Computed values

Compound; Space group; Case; Theory; Result
NbReO6; P-421m; no spin; r2SCAN+rVV10; "density 6.46 g/cm^3; crystal binding energy relative to isolated atoms 6.20 eV/atom"
WRu15Si16; Fm-3m; -; r²SCAN; formation enthalpy -0.59 eV/atom
RbSr6N12; I4/mmm; -; HSE; calculated band gap 0.00 eV
MgB12C2 (101) surface; Imma; -; r²SCAN; surface energy σ 2.60 J m⁻²
Na2Si2Se5; Cmcm; (100) surface; r2SCAN+rVV10; surface energy σ 0.28 J m⁻²
PbCu2O2; C2/c; -; GGA-PBEsol; net magnetization 0.00 μ_B/atom
NiRh3O8; Fmmm; neutral oxygen monovacancy (V_O), O-rich; r2SCAN+U; E_form 0.57 eV
Ta7Nb2Au4C6; P2/m; -; GGA-PBEsol; "density 14.80 g/cm^3; energy relative to competing phases 43 meV/atom; Fermi-level density of states 0.42 per eV per atom"